1. monoclinic AgBiCl4 (C2/m, #12): vdW-DF-C09 formation energy per atom -1.0 eV atom⁻¹
2. tetragonal Ba2O6PbSn (P4/mmm, #123): SevenNet-l3i5 (machine-learned potential) polycrystalline shear modulus in the Voigt-Reuss-Hill approximation 71.58 GPa, modulus of elasticity (Hill average) 178.0 GPa, Poisson's ratio (Hill) 0.244, polycrystalline P-wave velocity 5.343 km/s, transverse elastic wave velocity in the polycrystal 3.111 km/s, θ_D from elastic constants 410.9 K
3. tetragonal Cd2Rh (P4/mmm, #123): MACE-MPA-0 (machine-learned potential) formation energy per atom -0.2 eV atom⁻¹
4. WMoO6 (Amm2): vdW-DF-cx formation energy per atom -2.2 eV atom⁻¹
5. tin diselenide, 2D form: HSE calculated band gap E_g 1.4 eV
6. rhombohedral Co4Ni2Rh (R3m, #160), -1.5% biaxial strain in the (0001) plane: GGA-PBE mean atomic volume 11 Å³/atom
7. trigonal ditungsten carbide (P-31m, #162), -2.25% biaxial strain in the (0001) plane: PET-OMAD-S (machine-learned potential) strain energy 12.79 meV atom⁻¹, average in-plane normal stress (+ tensile, − compressive) -7.423 GPa
8. monoclinic AlLuO7Si2 (C2/c, #15): mBJ calculated min. direct gap 6.209 eV
9. monoclinic AlGaInP3 (Cm, #8), +1.6% biaxial strain in the (100) plane, other dimensions held: PBE0@PBE calculated min. direct gap 2.846 eV
10. MgZnGaAl3O8 (R3m), +0.8% biaxial strain in the (0001) plane: GGA-PBEsol mean atomic volume 10 Å³/atom
11. cubic Au2LiZr (Fm-3m, #225), at 2 GPa: GGA-PBE DOS within ~0.2 eV of E_F 0.687 states/eV per atom, mean Fermi velocity ⟨v_F⟩ 4.914 10⁵ m/s
12. tetragonal BInP2 (P-4m2, #115): HSE calculated band gap E_g 0.9 eV
13. rhombohedral Cu2NiPt (R3m, #160): MACE-MPA-0 (machine-learned potential) polycrystalline shear modulus in the Voigt-Reuss-Hill approximation 69.67 GPa, modulus of elasticity (Hill average) 184.8 GPa, C11 308.2 GPa, C12 136.8 GPa, C13 107.6 GPa, C33 278.0 GPa
14. trigonal Ga3In2P9Sc3Y (P31m, #157): GGA-PBEsol ρ 4.651 g cm⁻³, mean distance to the closest neighbouring atom 2.598 Å, a-axis length 6.466 Å, lattice parameter c 9.280 Å, avg. NN distance at the P site (6 neighbors) 2.655 Å
15. 4H-silicon carbide, started as P63mc (form 1): r²SCAN (remark: doubtful: it includes the strain energy of another functional's geometry) total energy with respect to the P-6m2 structure -509.3 meV atom⁻¹
16. ordered InSe0.5S0.5, 2D form, -1.2% biaxial strain in its plane: GGA-PBE (remark: doubtful) electron affinity (EA) 4.5 eV
17. tetragonal O6Sr2TiZr (P4/mmm, #123): GGA-PBE formation energy per atom -3.2 eV atom⁻¹
18. rock-salt silver chloride: GFN1-xTB (tight binding) (remark: doubtful) harmonic average of the effective mass of holes over crystal directions 0.946 m_0
19. Ni2O4Zn spinel, +2.4% biaxial strain in the (111) plane: GGA-PBE magnetic moment 0.3 Bohr magnetons per atom
20. MoSeTe (P-3m1), -3.6% biaxial strain in the (0001) plane: LDA calculated band gap E_g 0.5 eV
21. tetragonal As2BGa (P-4m2, #115): GGA-PBEsol (remark: without LO-TO splitting) highest optical phonon frequency at Γ 607 cm⁻¹
22. Ta3NbO10 (Cm), -0.75% biaxial strain in the (100) plane: GGA-PBEsol maximum distance from Nb to its first-shell neighbors 2.247 Å, strain perpendicular to the (100) plane 0.913 %
23. CuGaS2 (Pmm2): WC energy relative to the ordered I-42d structure 8.494 meV atom⁻¹
24. hexagonal Ni2Sn (P6_3/mmc, #194): PET-OMat-S (machine-learned potential) compression modulus 150 GPa